Relaxed structures from a DFT study of N on P's site at the In core of the 90° Shockley partial in InP (F-43m)

They can include metastable forms and reference structures, such as a clean host or a free molecule. Learned potentials proposed many of the starting structures, and made any amorphous part.

The defect in the dipole's cell (In288NP287, charge +3, net moment 1 μB), relaxed in r2SCAN:
576
Lattice="20.4103 -20.5032 0.021 22.9027 20.5032 -0.0398 0 0 16.707" pbc="T T T"
P 11.42 -10.679 0.018
In 21.092 -9.825 0.004
P 21.14 -7.265 0.01
P 28.306 -7.261 0.005
In 16.337 -6.406 0.003
In 23.55 -6.402 0.008
In 30.706 -6.424 0.026
P 30.785 -3.861 0.011
P 37.701 -3.926 -0.004
P 16.479 -3.845 0.003
P 23.693 -3.842 0.005
In 18.93 -2.99 0.008
In 26.099 -2.959 -0.004
P 19.31 -0.449 0.006
In 8.201 0.519 0.011
P 36.891 2.935 -0.012
P 22.049 2.983 -0.003
In 17.357 3.908 -0.002
In 24.474 3.861 -0.009
P 17.432 6.446 0.01
P 24.59 6.416 -0.005
P 31.883 6.354 0.035
In 34.308 7.237 -0.011
In 12.666 7.288 -0.006
In 19.83 7.284 -0.001
In 27.013 7.258 -0.002
P 12.655 9.817 -0.005
P 19.841 9.833 0.004
P 27.05 9.823 -0.01
In 15.053 10.644 0.039
In 22.239 10.693 -0.011
In 29.47 10.669 0
P 29.441 13.241 -0.025
P 22.191 13.252 -0.02
In 17.4 14.031 -0.004
In 24.594 14.101 -0.029
In 31.866 3.773 0.111
P 15.012 13.187 0.091
In 14.541 0.601 0.222
In 33.19 -3.084 0.289
P 33.939 -0.613 0.899
In 12.055 0.63 1.512
P 36.014 -0.627 1.736
In 12.675 -6.328 2.044
P 12.757 -3.735 1.965
P 30.045 -0.497 2.008
In 25.369 0.443 1.997
In 40.877 0.449 2.014
P 11.431 3.063 2.033
In 6.761 3.913 1.991
In 9.07 7.32 2.045
P 20.854 16.646 2.049
In 23.239 17.512 2.034
P 22.889 20.064 2.002
P 17.663 -17.506 2.071
In 20.075 -16.65 2.065
P 19.932 -14.099 2.08
P 27.102 -14.057 2.068
In 15.036 -13.274 2.094
In 22.333 -13.243 2.076
P 15.041 -10.692 2.093
P 22.298 -10.69 2.084
P 29.455 -10.655 2.086
In 31.867 -9.876 2.097
In 10.212 -9.783 2.107
In 17.468 -9.831 2.097
In 24.699 -9.838 2.079
P 17.519 -7.261 2.105
P 24.729 -7.282 2.087
P 31.85 -7.346 2.099
P 10.23 -7.187 2.088
In 19.948 -6.41 2.1
In 27.122 -6.418 2.089
P 27.226 -3.862 2.08
P 5.23 -3.826 2.089
P 20.095 -3.848 2.108
In 36.521 -3.139 2.1
In 7.65 -2.954 2.11
In 22.524 -2.975 2.091
In 29.623 -3.037 2.095
In 15.287 -2.947 2.074
P 22.92 -0.431 2.067
In 4.774 0.442 2.089
In 18.242 0.431 2.132
P 4.416 2.98 2.051
P 18.475 2.984 2.09
P 25.692 2.99 2.068
In 35.553 3.714 2.077
In 28.153 3.818 2.074
In 20.881 3.853 2.089
In 13.797 3.978 2.058
P 35.513 6.312 2.065
P 20.994 6.408 2.09
P 28.236 6.387 2.08
P 13.847 6.498 2.094
In 30.672 7.227 2.128
In 16.258 7.282 2.102
In 23.399 7.276 2.086
P 16.252 9.821 2.121
P 23.433 9.836 2.081
P 30.703 9.812 2.089
In 18.646 10.671 2.096
In 25.844 10.688 2.078
P 18.595 13.221 2.093
P 25.813 13.253 2.064
In 20.981 14.089 2.072
In 28.226 14.107 2.067
In 34.232 -6.528 2.227
P 7.242 -0.395 2.165
P 15.848 -0.443 2.157
P 33.038 2.882 2.249
P 34.171 -3.992 2.413
In 32.351 0.415 2.649
P 12.205 -0.422 3.894
P 39.588 -0.434 4.033
In 28.819 0.425 4.041
In 37.099 0.428 3.981
In 11.601 -2.928 4.106
P 3.559 -0.457 4.13
P 26.429 -0.441 4.136
In 1.146 0.436 4.126
P 14.9 2.984 4.135
P 36.875 2.972 4.141
P 7.908 3.136 4.14
In 39.319 3.837 4.119
In 10.292 3.991 4.114
P 10.267 6.513 4.131
P 29.502 13.296 4.149
P 24.447 16.645 4.129
In 19.649 17.529 4.125
P 21.253 -17.519 4.167
In 23.639 -16.646 4.166
P 16.292 -14.107 4.174
P 23.519 -14.102 4.172
In 18.712 -13.253 4.171
In 25.905 -13.242 4.172
P 11.42 -10.686 4.189
P 18.688 -10.693 4.176
P 25.865 -10.699 4.178
In 28.253 -9.851 4.177
In 13.836 -9.786 4.173
In 21.102 -9.838 4.176
P 21.145 -7.279 4.18
P 28.252 -7.318 4.181
P 13.865 -7.196 4.16
In 30.664 -6.581 4.193
In 16.315 -6.377 4.19
In 23.555 -6.42 4.178
In 9.022 -6.285 4.182
P 30.643 -4.062 4.169
P 23.687 -3.861 4.175
P 37.715 -3.898 4.2
P 16.429 -3.808 4.205
P 9.05 -3.666 4.175
In 3.943 -3.006 4.167
In 18.901 -2.972 4.191
In 26.09 -2.988 4.168
In 14.658 0.426 4.228
In 21.77 0.435 4.187
P 29.35 2.944 4.184
P 22.059 2.985 4.175
In 17.306 3.84 4.178
In 24.486 3.852 4.16
P 31.877 6.346 4.239
P 17.403 6.394 4.19
P 24.604 6.414 4.167
In 34.309 7.225 4.158
In 12.668 7.319 4.18
In 19.804 7.252 4.179
In 27.026 7.269 4.165
P 12.649 9.848 4.182
P 19.829 9.806 4.18
P 27.073 9.84 4.161
In 15.061 10.631 4.217
In 22.225 10.674 4.17
In 29.495 10.709 4.169
P 22.178 13.233 4.16
In 17.404 14.051 4.188
In 24.578 14.085 4.15
P 19.328 -0.435 4.252
In 8.271 0.631 4.279
In 31.848 3.765 4.331
P 15.034 13.165 4.268
In 32.928 -3.118 4.492
P 32.249 -0.631 5.129
In 10.962 0.635 5.808
P 30.169 -0.63 5.951
P 36.133 -0.499 6.126
In 40.824 0.434 6.13
P 5.212 -3.852 6.246
In 29.584 -3.124 6.244
In 7.627 -2.972 6.244
P 7.059 -0.448 6.247
In 4.659 0.446 6.223
P 4.408 2.99 6.241
P 11.418 3.092 6.201
In 28.118 3.848 6.245
In 13.839 3.888 6.244
P 35.564 6.4 6.246
In 9.072 7.312 6.23
In 25.842 10.673 6.249
P 25.805 13.237 6.236
In 20.976 14.092 6.245
In 28.217 14.086 6.231
P 20.842 16.651 6.218
In 23.228 17.516 6.214
P 22.859 20.068 6.161
P 17.633 -17.515 6.257
In 20.052 -16.66 6.265
P 19.919 -14.106 6.267
P 27.101 -14.06 6.273
In 22.323 -13.251 6.268
In 15.079 -13.229 6.263
P 15.057 -10.659 6.258
P 22.288 -10.697 6.272
P 29.456 -10.658 6.267
In 31.862 -9.856 6.295
In 10.214 -9.787 6.277
In 17.485 -9.822 6.262
In 24.69 -9.847 6.276
P 17.532 -7.26 6.262
P 24.715 -7.292 6.274
P 31.85 -7.323 6.304
P 10.228 -7.192 6.273
In 19.958 -6.41 6.267
In 27.111 -6.446 6.275
In 12.668 -6.325 6.267
P 20.102 -3.853 6.267
P 27.19 -3.895 6.269
P 12.735 -3.729 6.272
In 22.529 -2.983 6.264
In 36.514 -3.046 6.272
In 15.244 -2.926 6.311
P 22.924 -0.441 6.276
In 18.09 0.434 6.324
In 25.338 0.457 6.254
P 18.45 2.977 6.278
P 25.672 3 6.258
In 20.869 3.839 6.263
In 35.649 3.839 6.27
In 6.763 3.909 6.294
P 13.834 6.432 6.252
P 20.989 6.397 6.266
P 28.225 6.408 6.262
In 16.237 7.261 6.28
In 23.396 7.262 6.255
In 30.659 7.252 6.304
P 16.244 9.804 6.303
P 23.43 9.823 6.256
P 30.698 9.829 6.265
In 18.64 10.652 6.268
P 18.598 13.202 6.266
In 34.244 -6.519 6.371
P 15.608 -0.379 6.437
P 33.226 2.94 6.427
P 34.197 -3.978 6.486
In 33.85 0.464 6.817
P 10.517 -0.474 8.069
In 29.12 0.435 8.194
In 37.369 0.402 8.162
P 13.89 -7.227 8.338
P 37.7 -3.927 8.35
In 3.966 -3.002 8.339
In 11.28 -2.955 8.267
In 26.1 -2.959 8.349
P 3.549 -0.453 8.327
P 39.761 -0.455 8.265
P 26.628 -0.431 8.266
In 1.109 0.431 8.313
In 21.732 0.435 8.346
In 8.168 0.479 8.325
P 36.89 2.934 8.339
P 29.386 2.975 8.311
In 39.303 3.849 8.314
In 24.473 3.859 8.346
In 10.273 3.957 8.292
P 10.254 6.483 8.315
In 34.309 7.238 8.339
In 12.661 7.279 8.334
P 12.653 9.81 8.346
P 27.05 9.82 8.344
In 22.234 10.688 8.344
P 22.184 13.247 8.335
P 29.44 13.237 8.329
In 17.398 14.029 8.35
In 24.587 14.093 8.325
P 24.461 16.654 8.303
In 19.646 17.492 8.314
P 21.276 -17.517 8.357
In 23.676 -16.65 8.376
P 16.288 -14.095 8.356
P 23.529 -14.102 8.361
In 18.706 -13.24 8.354
In 25.918 -13.242 8.373
P 11.42 -10.678 8.368
P 18.68 -10.68 8.357
P 25.891 -10.689 8.368
In 13.843 -9.807 8.353
In 21.093 -9.825 8.356
In 28.28 -9.814 8.357
P 21.14 -7.266 8.36
P 28.307 -7.264 8.364
In 8.947 -6.393 8.364
In 16.336 -6.406 8.355
In 23.55 -6.402 8.357
In 30.706 -6.426 8.383
P 30.785 -3.862 8.367
P 8.854 -3.82 8.362
P 16.477 -3.847 8.356
P 23.693 -3.842 8.356
In 18.928 -2.992 8.361
P 19.309 -0.451 8.373
P 7.93 3.021 8.401
P 22.048 2.982 8.353
P 14.951 3.114 8.38
In 17.347 3.905 8.371
P 17.427 6.443 8.37
P 24.589 6.414 8.35
P 31.883 6.354 8.388
In 19.826 7.28 8.357
In 27.012 7.256 8.353
P 19.837 9.829 8.361
In 15.05 10.64 8.39
In 29.469 10.666 8.356
P 15.011 13.184 8.445
In 31.867 3.774 8.462
In 33.19 -3.085 8.643
In 14.545 0.6 8.583
P 33.94 -0.614 9.253
In 12.016 0.662 9.782
P 36.015 -0.63 10.089
P 12.742 -3.702 10.312
P 17.643 -17.511 10.431
In 20.047 -16.647 10.431
P 19.922 -14.097 10.439
In 15.033 -13.274 10.445
In 22.321 -13.236 10.441
P 15.04 -10.692 10.444
P 22.29 -10.684 10.441
P 29.454 -10.669 10.445
In 17.467 -9.831 10.447
In 24.687 -9.82 10.439
P 24.724 -7.269 10.443
P 10.237 -7.193 10.443
In 27.121 -6.415 10.443
In 12.672 -6.304 10.397
P 27.226 -3.86 10.434
P 5.232 -3.814 10.444
In 15.279 -2.956 10.426
In 22.523 -2.974 10.441
In 29.623 -3.036 10.449
P 30.046 -0.496 10.361
P 22.924 -0.432 10.421
In 4.68 0.44 10.412
In 25.372 0.444 10.35
In 40.864 0.444 10.377
P 25.695 2.99 10.42
P 11.34 3.056 10.396
In 35.55 3.714 10.428
In 20.881 3.85 10.447
In 28.156 3.819 10.427
In 13.728 3.967 10.442
P 35.512 6.311 10.416
P 20.993 6.405 10.445
P 28.237 6.387 10.434
P 13.823 6.485 10.446
In 9.069 7.306 10.407
In 23.398 7.275 10.44
P 23.434 9.835 10.435
P 30.705 9.813 10.444
In 25.845 10.689 10.431
P 18.588 13.213 10.448
P 25.815 13.257 10.417
In 20.974 14.082 10.427
In 28.229 14.113 10.417
P 20.846 16.64 10.404
In 23.23 17.505 10.391
P 22.873 20.056 10.372
P 27.116 -14.107 10.47
In 31.865 -9.887 10.45
In 10.217 -9.788 10.461
P 31.848 -7.355 10.453
P 17.519 -7.262 10.456
In 19.947 -6.41 10.45
P 20.095 -3.849 10.459
In 36.519 -3.143 10.454
In 7.655 -2.952 10.496
P 15.828 -0.451 10.524
P 7.17 -0.366 10.493
In 18.227 0.427 10.496
P 4.481 2.991 10.461
P 18.474 2.979 10.453
In 30.673 7.227 10.481
In 16.239 7.27 10.458
P 16.24 9.81 10.475
In 18.635 10.662 10.451
In 34.23 -6.533 10.58
P 33.037 2.882 10.601
In 6.877 3.858 10.604
P 34.17 -3.997 10.766
In 32.352 0.414 11.001
P 12.059 -0.36 12.27
In 37.093 0.426 12.337
P 39.58 -0.441 12.395
In 28.822 0.426 12.394
In 10.031 3.851 12.441
P 21.239 -17.524 12.522
In 23.618 -16.65 12.522
P 16.283 -14.107 12.527
P 23.516 -14.102 12.527
In 18.701 -13.249 12.526
In 25.898 -13.221 12.523
P 11.423 -10.69 12.542
P 18.682 -10.69 12.53
P 25.858 -10.684 12.531
In 28.251 -9.852 12.53
In 13.836 -9.783 12.523
In 21.093 -9.831 12.531
P 21.142 -7.274 12.534
P 28.251 -7.318 12.534
P 13.865 -7.192 12.506
In 30.664 -6.583 12.545
In 16.318 -6.38 12.543
In 23.548 -6.409 12.531
In 9.026 -6.3 12.533
P 30.642 -4.064 12.523
P 23.686 -3.852 12.528
P 9.074 -3.679 12.521
In 3.94 -3.006 12.521
In 18.902 -2.977 12.543
In 26.09 -2.985 12.521
In 11.609 -2.898 12.467
P 3.556 -0.459 12.502
P 26.432 -0.439 12.489
In 1.138 0.431 12.492
In 21.77 0.433 12.54
In 7.812 1.013 12.49
P 29.351 2.945 12.538
P 14.873 2.976 12.491
P 22.067 2.983 12.527
P 36.863 2.969 12.496
N 7.904 3.149 12.488
In 17.289 3.833 12.53
In 39.302 3.836 12.474
In 24.492 3.853 12.513
P 10.206 6.397 12.491
P 17.393 6.387 12.543
P 24.606 6.415 12.52
In 19.798 7.247 12.532
In 34.31 7.223 12.512
In 12.612 7.255 12.529
In 27.028 7.271 12.519
P 12.62 9.797 12.535
P 19.825 9.802 12.533
P 27.074 9.843 12.515
In 22.222 10.672 12.524
In 29.496 10.712 12.523
P 22.178 13.231 12.514
P 29.503 13.302 12.502
In 17.391 14.036 12.542
In 24.579 14.084 12.504
P 24.446 16.642 12.484
In 19.642 17.52 12.48
P 37.708 -3.91 12.555
P 16.43 -3.812 12.556
P 19.328 -0.44 12.606
In 14.593 0.418 12.561
P 31.878 6.345 12.593
In 15.034 10.601 12.569
P 15.021 13.142 12.621
In 31.849 3.765 12.684
In 32.928 -3.12 12.845
P 32.25 -0.633 13.482
P 30.17 -0.63 14.304
In 11.346 0.632 14.448
In 6.89 3.864 14.368
P 36.13 -0.502 14.482
P 7.193 -0.339 14.532
In 40.824 0.432 14.487
P 4.494 2.997 14.532
P 11.342 3.125 14.533
P 22.862 20.065 14.528
P 17.619 -17.519 14.607
In 20.032 -16.658 14.611
P 19.911 -14.104 14.617
P 27.12 -14.103 14.575
In 15.076 -13.229 14.617
In 22.313 -13.245 14.613
P 15.056 -10.659 14.609
P 22.282 -10.691 14.622
P 29.457 -10.663 14.617
In 31.861 -9.862 14.647
In 10.217 -9.793 14.63
In 17.483 -9.821 14.618
In 24.678 -9.829 14.622
P 17.533 -7.26 14.617
P 24.711 -7.279 14.625
P 10.233 -7.197 14.625
In 19.958 -6.409 14.623
In 27.11 -6.443 14.626
In 12.673 -6.329 14.615
P 20.103 -3.853 14.621
P 27.19 -3.892 14.622
P 5.244 -3.81 14.597
P 12.742 -3.73 14.621
In 29.584 -3.123 14.596
In 22.529 -2.982 14.62
In 36.512 -3.048 14.626
In 7.665 -2.932 14.55
P 22.927 -0.441 14.628
In 4.7 0.447 14.576
In 25.341 0.458 14.607
P 18.457 2.975 14.618
P 25.676 3.001 14.612
In 20.876 3.84 14.61
In 28.12 3.849 14.599
In 35.646 3.839 14.627
In 13.805 3.911 14.579
P 13.82 6.442 14.606
P 20.992 6.399 14.616
P 28.227 6.41 14.615
P 35.562 6.399 14.603
In 9.071 7.311 14.576
In 16.232 7.259 14.63
In 23.4 7.268 14.607
P 23.437 9.83 14.608
P 30.699 9.83 14.618
In 18.636 10.65 14.62
In 25.85 10.686 14.603
P 18.596 13.199 14.619
P 25.821 13.255 14.589
In 20.975 14.09 14.598
In 28.235 14.115 14.586
P 20.842 16.65 14.572
In 23.228 17.514 14.569
P 31.849 -7.329 14.656
In 34.242 -6.523 14.723
In 15.251 -2.927 14.664
In 18.078 0.434 14.667
In 30.66 7.253 14.657
P 16.238 9.801 14.655
P 34.195 -3.982 14.839
P 15.586 -0.375 14.767
P 33.224 2.939 14.782
In 33.848 0.463 15.171
P 10.537 -0.511 16.521
In 29.119 0.435 16.548
In 37.368 0.403 16.515
In 11.301 -3.005 16.639
P 39.758 -0.455 16.621
P 26.628 -0.431 16.621
P 7.94 3.047 16.584
P 21.288 -17.517 16.675
In 23.688 -16.653 16.661
P 16.288 -14.094 16.71
P 23.533 -14.105 16.69
In 18.706 -13.24 16.709
In 25.92 -13.241 16.674
P 18.68 -10.679 16.712
P 25.892 -10.688 16.692
In 13.845 -9.812 16.706
In 28.279 -9.81 16.705
P 13.893 -7.234 16.687
In 8.947 -6.391 16.707
P 8.857 -3.816 16.688
In 3.98 -2.99 16.695
P 3.614 -0.436 16.69
In 1.153 0.433 16.659
In 21.733 0.436 16.694
P 29.385 2.975 16.666
P 14.964 3.112 16.688
In 39.304 3.85 16.671
In 10.287 3.969 16.694
P 10.26 6.492 16.667
P 24.474 16.663 16.654
In 19.647 17.493 16.668
